r2SCAN predicts that Ca3Ni6RuB2 (space group Cm) has a magnetic moment of 0.00 Bohr magnetons per atom.

r2SCAN+rVV10 gives BiAuBa (space group P-6m2) a magnetic moment of 0.00 Bohr magnetons per atom.

r2SCAN gives Ta2Ge (space group Pnma) a magnetic moment of 0.00 Bohr magnetons per atom.

optB86b-vdW predicts that zinc diphosphide (space group P6_3/mmc) has a magnetic moment of 0.00 Bohr magnetons per atom.

r2SCAN gives CaAl2O4 (space group P21) a magnetic moment of 0.00 Bohr magnetons per atom.

r2SCAN predicts that Mg3ZnS4 (space group I-42m) has a magnetic moment of 0.00 Bohr magnetons per atom.

r2SCAN predicts that SnMgLaH (space group P4/nmm) has a magnetic moment of 0.00 Bohr magnetons per atom.

HSE06+D3 predicts that delta-V2LiO5 (space group Cmcm) has a magnetic moment of 0.12 Bohr magnetons per atom.

HSE06+D3 predicts that Th2RhBr2 (space group R-3m) has a magnetic moment of 0.00 Bohr magnetons per atom.

HSE06+D3 predicts that indium sulphide (space group R-3m) has a magnetic moment of 0.00 Bohr magnetons per atom.

r2SCAN predicts that TiCr3N4 (space group Pm-3m) has a magnetic moment of 0.34 Bohr magnetons per atom.

r2SCAN+rVV10 predicts that β-magnesium molybdate has a magnetic moment of 0.00 Bohr magnetons per atom.

r2SCAN gives MgIr2Be2 (space group P4/mbm) a magnetic moment of 0.00 Bohr magnetons per atom.

HSE06 predicts that BaHfP2O8 (space group C2/m) has a magnetic moment of 0.00 Bohr magnetons per atom.

r2SCAN gives SnZn2Se4 (space group I-42m) a magnetic moment of 0.00 Bohr magnetons per atom.

r2SCAN gives Pt2Sm5Te2 (space group Cmcm) (remark: 4f moments left out) a magnetic moment of 0.00 Bohr magnetons per atom.

HSE06+D3 predicts that GaCdAsS (space group Pca2_1) has a magnetic moment of 0.00 Bohr magnetons per atom.

HSE06+D3 predicts that GeSe2 (space group Ibam) has a magnetic moment of 0.00 Bohr magnetons per atom.

r2SCAN+rVV10 gives In2Ga4O9 (space group P-3c1) a magnetic moment of 0.00 Bohr magnetons per atom.

r2SCAN+U predicts that Nd4Ni3MnO12 (space group P-1) (remark: 4f moments left out) has a magnetic moment of 0.35 Bohr magnetons per atom.

r2SCAN+rVV10 gives Y3InSe6 (space group Cmc21) a magnetic moment of 0.00 Bohr magnetons per atom.

HSE06 predicts that GaZn2NaTe4 (space group I-42m) has a magnetic moment of 0.00 Bohr magnetons per atom.

r2SCAN+rVV10 predicts that Ho3As2S (space group Immm) (remark: 4f moments left out) has a magnetic moment of 0.00 Bohr magnetons per atom.

HSE06 gives GeSi3 (space group P-4m2) a magnetic moment of 0.00 Bohr magnetons per atom.